Computed values

## amorphous In-Zn-O with In:Zn = 1:3, In atom (bonded to 6 O; 3.77 Å from the defect) at an O vacancy holding one H (charge -1; as H on metal; the missing O was bonded to 4 Zn; nearest metals Zn at 1.3 Å, Zn at 1.7 Å, Zn at 1.7 Å, Zn at 2.8 Å and In at 3.3 Å)
DFT (r2SCAN) results
remark: not checked against measurements; a learned potential made the glass; it may ionize in a larger cell; metals trap two of the electrons, and in HSE06 such forms are almost never as stable as charge +1; includes a lasting rearrangement of the glass; without the cell's charged background, about 0.2 eV higher per unit of positive charge; with the core hole its sign may differ
initial-state In 1s binding-energy shift (relative to its element's mean in the defect-free film): -0.12 eV
initial-state In 1s binding-energy shift (relative to the same atom without the defect): 0.08 eV

## Au–Pb pair (neutral atoms, isolated), lowest-lying state found, central collision (b = 0), energy in the centre-of-mass frame
scalar-relativistic CCSD(T) results
remark: not checked against measurements; lacks spin-orbit coupling, which matters here
distance of closest approach (at 1 eV): 2.049 Å
distance of closest approach (at 3 eV): 1.966 Å
distance of closest approach (at 10 eV): 1.801 Å
distance of closest approach (at 30 eV): 1.592 Å
distance of closest approach (at 100 eV): 1.324 Å

## low quartz (silica), Ge_Si-C_O pair, charge -1, spin 1/2, about C1 symmetry, nucleus: Si with 3 O at 1.63 to 1.65 Å and 1 C at 1.76 Å, 1.76 Å from the atom with the most spin
PBEsol on HSE06 geometries results
remark: the isotropic part lacks core polarization
isotropic ²⁹Si hyperfine coupling a: 41.5 MHz
axial ²⁹Si hyperfine coupling b (A∥ = a + 2b): -3.12 MHz

## clean (100) surface of TiN, reaction WOCl4 → WOCl3* + Cl*, slab cell with a surface area of 1.16 nm²
r2SCAN+rVV10 results
remark: not checked against measurements
reaction energy (from the separated reactants to the adsorbed products): -5.16 eV

## zinc-blende GaAs in F-43m, vacancy of As next to interstitial H, charge -1, spin 1/2, about C1 symmetry, nucleus: Ga with 1 H at 1.58 Å and 3 As at 2.44 to 2.47 Å, 3.92 Å from the atom with the most spin
hybrid DFT (HSE06) results
remark: this charge is never the stable one; the isotropic part lacks core polarization
principal ⁶⁹Ga hyperfine value (smallest in size): 116 MHz
principal ⁶⁹Ga hyperfine value (middle in size): 117 MHz
principal ⁶⁹Ga hyperfine value (largest in size): 139 MHz

## the gas-phase dissociative ionization e⁻ + HfF4 → HfF3⁺ + F + 2 e⁻
ωB97M-V//ωB97X-D3(BJ) results
remark: not checked against measurements
thermochemical threshold energy at 0 K: 14.93 eV

## a 6-atom Au cluster on monolayer WSe2, unreacted with the surface
DFT (PBEsol) results
remark: the same calculation in r2SCAN+rVV10 missed its lab check; the flat form isn't level
energy of the heaped or upright form less the flat-lying form: -0.20 eV

## wurtzite GaN, (0001) film at +1% biaxial strain
DFT (PBEsol) results
remark: not checked against measurements
longitudinal sound speed along c at open circuit: 7.83 km/s